Computed values

formula; symmetry; system; theory; result
ZnS; P63mc; -0.8% biaxial strain in the (11-20) plane; PET-OMAD-S (machine-learned potential); "energy relative to the unstrained structure 1.029 meV/atom; average in-plane normal stress (+ tensile, − compressive) -1.073 GPa"
SnZnS2; #160; biaxially strained by +1.2% in the (0001) plane; rev-vdW-DF2; energy relative to the unstrained structure 1.994 meV/atom
wurtzite SiGe; P63mc; -2.4% biaxial strain in the (11-20) plane; Tersoff (force field); "energy relative to the unstrained structure 14.98 meV/atom; average in-plane normal stress (+ tensile, − compressive) -4.850 GPa"
WCr3O8; #65; biaxially strained by -1.6% in the (001) plane; MACE-MPA-0 (machine-learned potential); "energy relative to the unstrained structure 5.571 meV/atom; average in-plane normal stress (+ tensile, − compressive) -5.342 GPa"
Mg2SnSiN4; #82; biaxially strained by +3% in the (001) plane; PET-OMAD-S+D3(BJ) (machine-learned potential); "energy relative to the unstrained structure 7.166 meV/atom; average in-plane normal stress (+ tensile, − compressive) 3.256 GPa"
PbSiGe6; #38; under uniaxial strain of +1.6% in the [010] direction; GFN1-xTB (tight binding); "energy relative to the unstrained structure 1.415 meV/atom; stress along the uniaxial loading direction (positive for tension) 1.038 GPa"
LaAgOS; #156; sheared by +4.5% between the [1-100] and [0001] axes; DFT (PBE); "energy relative to the unstrained structure 1.289 meV/atom; σ_shear 0.408 GPa"
Sn3Se2Te; I4/mmm; +1% biaxial strain in the (100) plane; PET-MAD-S 1.6 (machine-learned potential); "energy relative to the unstrained structure 1.413 meV/atom; average in-plane normal stress (+ tensile, − compressive) 0.782 GPa"
Ba2TiSnO6; #25; +2.4% (100) biaxial strain, out-of-plane dimension fixed; MACE-MPA-0 (machine-learned potential); "energy relative to the unstrained structure 12.92 meV/atom; average in-plane normal stress (+ tensile, − compressive) 5.715 GPa"
In3Ga4AlSe8; #156; under uniaxial strain of +1% in the [1-100] direction; MACE-MPA-0+D3(BJ) (machine-learned potential); "energy relative to the unstrained structure 0.559 meV/atom; stress along the uniaxial loading direction (positive for tension) 0.672 GPa"
Mg2Zn3O5; #44; under uniaxial strain of +1% in the [100] direction; rigid-ion Morse (force field); "energy relative to the unstrained structure 0.323 meV/atom; stress along the uniaxial loading direction (positive for tension) 0.863 GPa"
CdGeAs2; #39; biaxially strained by +1.6% in the (100) plane; PET-MAD-S 1.6 (machine-learned potential); "energy relative to the unstrained structure 4.498 meV/atom; average in-plane normal stress (+ tensile, − compressive) 1.729 GPa"
calcite-type SrCO3; R-3c; +1.5% uniaxial strain along [1-100]; DFT (r2SCAN); "energy relative to the unstrained structure 0.535 meV/atom; stress along the uniaxial loading direction (positive for tension) 0.862 GPa"
CdHgS2; #160; under uniaxial strain of -0.5% in the [11-20] direction; Stillinger-Weber (force field); "energy relative to the unstrained structure 0.165 meV/atom; stress along the uniaxial loading direction (positive for tension) -0.425 GPa"
InGaN2; #8; under uniaxial strain of +1.5% in the [001] direction; GFN1-xTB (tight binding); "energy relative to the unstrained structure 1.452 meV/atom; stress along the uniaxial loading direction (positive for tension) 2.078 GPa"
MgCd3O4; #156; under uniaxial strain of +1% in the [0001] direction; DFT (LDA); "energy relative to the unstrained structure 0.355 meV/atom; stress along the uniaxial loading direction (positive for tension) 0.816 GPa"
MgCdHg2Te4; Pmm2; +1.5% uniaxial strain along [001]; DFT (PBE); "energy relative to the unstrained structure 0.538 meV/atom; stress along the uniaxial loading direction (positive for tension) 0.334 GPa"
B11 ZrAg; P4/nmm; -1% biaxial strain in the (100) plane; PET-OMAD-S (machine-learned potential); "energy relative to the unstrained structure 1.021 meV/atom; average in-plane normal stress (+ tensile, − compressive) -0.907 GPa"
Cd8Se3Te5; #6; under uniaxial strain of -2.4% in the [010] direction; DFT (LDA); "energy relative to the unstrained structure 2.678 meV/atom; stress along the uniaxial loading direction (positive for tension) -1.079 GPa"
Sc5Al2N7; #166; +4.5% uniaxial deformation along [11-20], cell otherwise fixed; DFT (PBE); "energy relative to the unstrained structure 25.13 meV/atom; stress along the uniaxial loading direction (positive for tension) 16.38 GPa"
SnGeO4; #31; biaxially strained by -1% in the (010) plane; SevenNet-0+D3(BJ) (machine-learned potential); "energy relative to the unstrained structure 1.845 meV/atom; average in-plane normal stress (+ tensile, − compressive) -2.679 GPa"
Cu3Ti-type Cu3Sn; -; +3.6% (001) biaxial strain, out-of-plane dimension fixed; SevenNet-l3i5 (machine-learned potential); "energy relative to the unstrained structure 25.45 meV/atom; average in-plane normal stress (+ tensile, − compressive) 7.138 GPa"
monoclinic LaTaO4; -; under uniaxial strain of -1.5% in the [100] direction; DFT (PBEsol); "energy relative to the unstrained structure 1.643 meV/atom; stress along the uniaxial loading direction (positive for tension) -2.409 GPa"
TiS; P63/mmc; +2.25% biaxial strain in the (0001) plane; PET-OMAD-S (machine-learned potential); "energy relative to the unstrained structure 8.212 meV/atom; average in-plane normal stress (+ tensile, − compressive) 3.838 GPa"